Simulation summary

We ran PBEsol on HSE06 geometries on Mg on Si's site next to interstitial F in 4H-SiC (space group P63mc) (4H polytype, charge 0, spin 1/2, on the quasi-cubic site of Si, about Cs symmetry) and found that its net spin on all the C atoms is 0.87 electrons, its net spin on all the F atoms is 0.02 electrons, its net spin on all the Mg atoms is 0.04 electrons and its net spin on all the Si atoms is 0.07 electrons.